gas-phase reaction B(SH)3 → B(SH)2 + SH; PBE0-D3(BJ); B-L bond length in the reactant (L = leaving ligand, bound through S): 1.801 Å; total Mayer-Wiberg bond order to the leaving ligand: 1.26; compliance-based force constant of the bond that breaks: 320 N/m; Bader charge of the leaving ligand in the reactant: -0.58 e; ΔE_elec for dissociation into unrelaxed fragments: 436 kJ mol⁻¹